First-principles data

[r²SCAN] γ-H2CdO2, substitutional Ga impurity at the Cd site, 1 in every 6 substituted: unit-cell parameter a = 6.494 Å, lattice parameter b = 10.18 Å, c lattice constant = 3.415 Å, average bond length at the dopant site (6 nearest neighbors) = 2.019 Å, relative change in volume per atom = -1.595 %